TlAgPbAs2S5 (P-1), Mg on As's site
functional: the study of a defect (r2SCAN+rVV10, against HSE06's band edges)
defect formation energy at mid-gap under the most favorable growth conditions: 1.22 eV

cubic ordered GaSb₀.₇₅As₀.₂₅ (P4̄3m), Znᵢ
functional: the study of a defect (r2SCAN+rVV10, against HSE06's band edges)
defect formation energy at mid-gap under the most favorable growth conditions: 1.64 eV
formation energy of the interstitial with the Fermi level at midgap, referenced to the pure element: 1.64 eV

orthorhombic Bi₂MgO₅ (Pbca), In_Bi
functional: the study of a defect (r2SCAN, against HSE06's band edges)
defect formation energy at mid-gap under the most favorable growth conditions: 1.47 eV

orthorhombic BaAl₄O₇ (Pnma), Clᵢ
functional: the study of a defect (r2SCAN, against HSE06's band edges)
defect formation energy at mid-gap under the most favorable growth conditions: 2.87 eV
formation energy of the interstitial with the Fermi level at midgap, referenced to the pure element: 1.25 eV

orthorhombic bismuth selenide, Cr_Bi
functional: the study of a defect (r2SCAN+rVV10, against HSE06's band edges)
defect formation energy at mid-gap under the most favorable growth conditions: 1.00 eV
formation energy of the defect on its preferred site (Fermi level at midgap, most favourable chemical potentials): 1.00 eV

hexagonal barium aluminate (P6₃), Clᵢ
functional: the study of a defect (r2SCAN, against HSE06's band edges, with one trapped carrier's self-interaction removed)
defect formation energy at mid-gap under the most favorable growth conditions: 1.11 eV
formation energy of the interstitial with the Fermi level at midgap, referenced to the pure element: -0.56 eV

ZnSn2O5 (Cmcm), Rh on Sn's site
functional: the study of a defect (r2SCAN, against HSE06's band edges)
defect formation energy at mid-gap under the most favorable growth conditions: 0.82 eV
formation energy of the defect on its preferred site (Fermi level at midgap, most favourable chemical potentials): 0.82 eV

rhombohedral GaAlAsP (R3m), Pd_Al
functional: the study of a defect (r2SCAN, against HSE06's band edges)
defect formation energy at mid-gap under the most favorable growth conditions: 2.21 eV

weberite-type La3TaO7 (Cmcm), interstitial Si
functional: the study of a defect (r2SCAN, against HSE06's band edges)
defect formation energy at mid-gap under the most favorable growth conditions: -1.83 eV
formation energy of the interstitial with the Fermi level at midgap, referenced to the pure element: -2.70 eV

N3SO2F (Cc), P on S's site
functional: the study of a defect (r2SCAN+rVV10, against HSE06's band edges)
defect formation energy at mid-gap under the most favorable growth conditions: 1.80 eV

tetragonal InS (indium monosulfide) (I4/mmm), Liᵢ
functional: the study of a defect (r2SCAN, against HSE06's band edges)
defect formation energy at mid-gap under the most favorable growth conditions: 1.12 eV
formation energy of the interstitial with the Fermi level at midgap, referenced to the pure element: -0.98 eV

α-zirconium tungstate, Liᵢ
functional: the study of a defect (r2SCAN, against HSE06's band edges, with one trapped carrier's self-interaction removed)
defect formation energy at mid-gap under the most favorable growth conditions: -0.42 eV
formation energy of the interstitial with the Fermi level at midgap, referenced to the pure element: -3.14 eV